crystal	symmetry	case	functional	remark	result
TaMo2BC	Pmc21	-	rev-vdW-DF2	doubtful: it includes the strain energy of another functional's geometry	ΔH_f -0.13 eV/atom
Ba2YOsO6(110) surface	Fm-3m, no. 225	11.8 Å thick film	MACE-MPA-0 (machine-learned potential)	not the ground state	surface formation energy 1.16 J/m^2
Co3PdNi2(101) surface	P4/mmm, no. 123	9.8 Å thick film	HSE06	-	work function φ 4.23 eV
Al2BN3	Amm2	-	HSE06	-	computed band gap E_g 3.88 eV
Hf3Ni2Si4	C2/m, no. 12	-	r2SCAN	-	cell parameter a 9.559 Å; cell length b 3.905 Å; lattice constant c 7.592 Å; ρ_calc 9.485 g/cm^3; average nearest-neighbor distance 2.386 Å; β (conventional cell) 109.0 degrees
Sb6S4Se2Te3	Cm, no. 8	free-standing 2D crystal, 1-layer	HSE12s	-	computed minimum vertical band gap 1.139 eV; hole effective mass (harmonic mean over directions) 0.355 m_0
ZrTiSn	-	(001)-oriented film, with a thickness of about 8 Å, orientation given in the ordered crystal's own axes	HSE06	doubtful: this k-mesh is coarse for a metal	work function φ 3.19 eV
Pd3Al	Pm-3m, no. 221	-	MS1	-	density of states within about 0.4 eV of the Fermi energy 0.705 states/eV per atom
MnNiN2	I-42d	Pt substituting for Ni, 1 in 8	SevenNet-0 (machine-learned potential)	-	energy of substitution 1.02 eV
Cd3Zn2S5	Imm2, no. 44	V_{Cd}^0 (site 1 of 2), 30-site supercell, all Δμ = 0 relative to the elemental phases	r2SCAN+D3(BJ)	-	defect formation energy 4.46 eV
Cu2CrGaO4	C2/m, no. 12	Mg_{Cu}, 1 out of 8	r2SCAN+rVV10	-	total spin moment per cell 0.969 Bohr magnetons; largest single-site spin moment (m_max) 2.577 Bohr magnetons
Hf6IrSb2	P31m, no. 157	Pb_{Sb}, 1 out of 6	PBEsol	-	energy of substitution 1.38 eV
PdAuSn(110) surface	I4mm, no. 107	12.5 Å thick film	HSE12s	doubtful: it includes the strain energy of another functional's geometry	surface formation energy 0.50 J/m^2
Ga4Se3S	C2/m, no. 12	free-standing 2D crystal, layer count 2	HSE06+D3(BJ)	-	conduction band minimum below the vacuum level 3.62 eV
InGaSTe	-	Te_{S}^0 in a sheet, periodic cell with 36 atoms	SOGGA	-	computed largest energy gap near the Fermi level 1.577 eV; computed energy of the lowest unoccupied state relative to the highest occupied state 1.577 eV
zinc gallate	Imma, no. 74	Al_{Zn}, 1 out of 4	r2SCAN+rVV10	-	energy of substitution -2.32 eV
Ru2Co2CuAl5(101) surface	P4/mmm, no. 123	11.6 Å thick film	r2SCAN	-	work function φ 3.95 eV
W5S7Se3	-	Sb_{S} (site 3 of 7) in a sheet, 1 out of 14	PBEsol	-	conduction band minimum below the vacuum level 5.25 eV
CaRhZn	Pnma, no. 62	-	LDA	doubtful: it includes the strain energy of another functional's geometry	ΔH_f -0.42 eV/atom
ScAgTe2	P2/m, no. 10	V_{Sc}^0 (site 1 of 2), periodic cell with 32 atoms	HSE06	-	computed largest energy gap near the Fermi level 0.909 eV; computed energy of the lowest unoccupied state relative to the highest occupied state 0.000 eV
marcasite-type osmium ditelluride(100) surface	-	15.8 Å thick film	PBEsol	-	surface formation energy 1.77 J/m^2
NbFeGe	Pnma	(010) surface, 5.7 Å film	PBEsol	-	work function φ 4.43 eV
NaAg2Cl3(001) surface	I4/mmm, no. 139	16.4 Å thick film	PBEsol	-	conduction band minimum below the vacuum level 4.42 eV
CaNiIn2	-	(001)-oriented film, thickness ~8 Å, Al replacing the outermost In atoms	r2SCAN	-	work function φ 4.05 eV